## Al6 As1 Sb5 (Pmm2, #25), Sn-on-Al substitution (site 2 of 4), 1 out of 24
AM05 results
calculated largest eigenvalue gap in the neighborhood of the Fermi level: 0.703 eV
calculated gap between the highest occupied and lowest unoccupied levels: 0.000 eV

## Ba1 N2 Zr1 (100) (P4/nmm, #129), 8.3 Å thin film
hybrid DFT (HSE06) results
surface energy: 1.0 J/m²

## Ir1 Rh1 Ti1 (P2/c, #13)
hybrid DFT (HSE06) results
calculated E_g: 0.0 eV

## Bi2 P1 Sn4 (R-3m, #166), neutral native Sn interstitial, vs. pure elements, 28 atoms/cell
DFT (PBEsol) results
remark: doubtful
defect formation enthalpy ΔH_f: 0.9 eV

## In1 La3 O6 (Cmc21, #36), S-on-O substitution (site 4 of 4), 1 out of 24
DFT (r2SCAN) results
ΔE_sub: 2.4 eV

## NaTi5Se8 (C2/m), neutral Ti vacancy (site 3 of 3), 28-atom cell
DFT (r2SCAN) results
mean radial shift ⟨Δr⟩ of the defect's first neighbours (negative if inward): -0.022 angstrom
maximum atomic displacement in the host lattice: 0.858 angstrom

## Mo2 Nb1 Ta2 V1 W2 (Cmcm, #63)
TM results
electronic density of states near the Fermi level (within about 0.4 eV): 0.790 states/eV per atom

## Ba2 Cu2 Se5 Th1 (C2/m, #12), neutral Cu-on-Se antisite (site 1 of 3), periodic cell with 30 atoms
DFT (r2SCAN) results
remark: doubtful
net μ_spin per cell: 0.500 μ_B
highest spin moment of any atom: 0.032 μ_B

## Al1 Cu2, (001) thin film, ~8 Å thick ({0001} of the parent hexagonal lattice), outermost Al replaced by Sn
TM results
electronic density of states near the Fermi level (within about 0.2 eV): 0.366 states/eV per atom

## LaCuO3 (P21/c), (100) surface, 12.8 Å film
DFT (PBEsol) results
electron affinity (EA): 3.3 eV

## Cr1 Si1 (100) (P4/nmm, #129), 10.5 Å thin film
DFT-LDA results
magnetization M: 0.3 μ_B/atom

## Ta5S8 (C2/m)
AM05 results
electronic density of states near the Fermi level (within about 0.4 eV): 0.539 states/eV per atom

## F6 Fr2 Ga1 Rb1 (Fm-3m, #225), neutral F monovacancy, periodic cell with 30 atoms
DFT (PBEsol) results
calculated largest eigenvalue gap in the neighborhood of the Fermi level: 4.037 eV
calculated gap between the highest occupied and lowest unoccupied levels: 0.408 eV

## Ba2 Bi4 Ca1 Pd3 (P-4m2, #115), neutral Bi monovacancy (site 3 of 3), vs. pure elements, 30 atoms/cell
DFT-LDA results
remark: doubtful: it includes the strain energy of another functional's geometry
defect formation enthalpy ΔH_f: 2.2 eV

## Si7 Zr10 (P-31m, #162), Sn-on-Si substitution (6-fold site), 1 out of 21
optB86b-vdW results
electronic density of states near the Fermi level (within about 0.4 eV): 0.636 states/eV per atom

## In2GaAl5N8 (Cm), neutral N vacancy (site 3 of 8), 32-atom cell
DFT (r2SCAN) results
mean radial shift ⟨Δr⟩ of the defect's first neighbours (negative if inward): -0.031 angstrom
maximum atomic displacement in the host lattice: 0.357 angstrom